DFT results

Cs2MgBr2Cl2 in I4/mmm, no. 139
functional: revPBE0
elastic Debye temperature θD: 144.1 K